Crystal	Symmetry	System	Theory	γ_surf [J m-2]	experiment
Pt3CuB	P3m1	(10-10) surface	r2SCAN	1.42	-
BaAuBi	F-43m	(110) surface	r2SCAN	0.35	-
BaPd2Si	Pnma	(101) surface	r2SCAN	0.55	-
Cs7Li2Si2O8	P-1	(010) surface	PBE	0.08	-
diamond cubic Si	Fd-3m	(211) surface	r2SCAN	1.66	Si (Fd-3m): surface energy = 1.23 J/m² ({111} implied)
DyIr3B2	P6/mmm	(10-10) surface	r2SCAN	2.32	-
rutile TaO2	P42/mnm	(210) surface	r2SCAN	1.44	-
CsNaPd4As4	C2/m	(001) surface, another termination	r2SCAN	0.40	-
LiLa2Os	Fm-3m	(100) surface	r²SCAN+rVV10	0.68	-
CrGa4	Im-3m	(211) surface, spin-restricted	r²SCAN+rVV10	1.91	-
RbSiHSe	C2/m	(100) surface	r²SCAN+rVV10	0.24	-
Cs2PdCl4 (cesium tetrachloropalladate(II))	I4/mmm	(213) surface	r²SCAN+rVV10	0.18	-